Computed values

crystal	symmetry	case	method	remark	result	expt.
CsCl-type CsI(110) surface	-	thickness t = 12.7 Å	DFT (PBEsol)	-	mean distance to the nearest neighbour 3.864 Å; distance between the film's outermost nuclei 9.561 Å; shortest distance between two atoms 3.844 Å	-
trigonal In2AlP2As	P3m1	-	PBEsol+D3	-	calculated smallest direct gap 0.755 eV	-
orthorhombic Sr2Ca2SiGe	Pmn21	-	PET-MAD-S 1.6 (machine-learned potential)	-	bulk modulus 36 GPa	-
W2Ta	P-3m1	(10-10) surface, 3.9 Å film	DFT (PBE)	-	mean distance to the nearest neighbour 2.510 Å; distance between the film's outermost nuclei 2.300 Å; shortest distance between two atoms 2.378 Å	-
Cd2Hg2SeTe3	R3m	(11-20) surface, 4.6 Å film	DFT (PBE)	-	surface energy 0.11 J/m²	-
rhombohedral Zr3Ge3N8	R-3m	O replacing N (O_N) (next to 3 Ge and 1 Zr), on 1 of 16 sublattice sites	DFT (PBEsol)	-	lattice constant a 6.094 Å; lattice constant c 15.50 Å; mean distance from the doped site to its 4 nearest neighbours 2.149 Å; change in volume per atom 0.536 %	-
BeCd3Zn2S6	P3m1	-	PBE0@PBE	-	calculated widest gap near the Fermi level 3.163 eV; calculated gap between filled and empty levels 3.163 eV	-
coesite (SiO2)	C2/c	Al substituting for Si (site 1 of 2), 1 in 8	r2SCAN meta-GGA	-	substitution energy 2.55 eV	-
wurtzite AlN	-	at a (0001) biaxial strain of -1.5%	HSE06 hybrid DFT	-	calculated widest gap near the Fermi level 5.733 eV; calculated gap between filled and empty levels 5.733 eV	unstrained AlN (P63mc): band gap 6.1 eV
trigonal BiVC2	P3m1	2D form, 1 ML	vdW-DF-cx	-	density of states within about 0.2 eV of the Fermi level 0.533 states/eV per atom	-
orthorhombic AgCd2AlTe4	Pmm2	Br replacing Te (Br_Te) (next to 1 Ag, 1 Al and 2 Cd), on 1 of 16 sublattice sites	r2SCAN+D3(BJ)-ATM	-	density of states within about 0.4 eV of the Fermi level 0.086 states/eV per atom	-
In3P2As	P3m1	(11-20) surface, 6.2 Å film	DFT-LDA	-	ionization potential 5.27 eV	-
hexagonal YFePt4	P-6m2	-	SevenNet-0 (machine-learned potential)	-	volume 17.8 Å³ per atom	-
CuPt-ordered In2AsSb(11-20) surface	R3m	thickness t = 11.1 Å	DFT (PBE)	-	surface energy 0.39 J/m²	-
hexagonal Mo3InSe3	P63/m	Bi replacing In (Bi_In), on 1 of 4 sublattice sites	DFT-LDA	-	substitution energy 1.52 eV	-
trigonal MgZnO2(11-20) surface	P3m1	thickness t = 9.8 Å	DFT (PBEsol)	-	surface energy 1.25 J/m²	-
tetragonal Cd4ZnSe5	I-4m2	-	SevenNet-0 (machine-learned potential)	-	energy of formation -0.64 eV per atom	-
orthorhombic AuIn2Sn2(010) surface	Fmm2	thickness t = 9.7 Å	DFT (PBEsol)	-	surface energy 0.45 J/m²	-
Ta2CSe	Imm2	(010) surface, 6.4 Å film	DFT (PBEsol)	-	work function 4.70 eV	-
monoclinic HfZr2TiSe8	P2/m	-	r2SCAN+rVV10	doubtful: it includes the strain energy of another functional's geometry	energy of formation -1.49 eV per atom	-
rhombohedral InGa3PBi3	R3m	-	DFT (PBEsol)	-	density of states within about 0.4 eV of the Fermi level 0.164 states/eV per atom	-
TaNbC2	P-6m2	neutral Nb vacancy, 32-atom cell, from the pure elements	PET-MAD-S 1.6 (machine-learned potential)	-	defect formation energy 5.04 eV	-
monoclinic Hf3Zr2SnO2	C2	-	SCAN	-	density of states within about 0.4 eV of the Fermi level 0.554 states/eV per atom	-
orthorhombic Ga2AlNAs2	Imm2	-	MACE-MPA-0 (machine-learned potential)	doubtful: it relaxed to a cell whose proportions differ from the given one's by over 8%	volume 18.5 Å³ per atom	-